At the r2SCAN meta-GGA level, the (11$\bar{2}$) surface plane of monoclinic Sn$_{7}$Ga$_{16}$AgO$_{32}$ (Cm) (remark: may be polar) shows a γ$_{surf}$ of 0.92 J/m².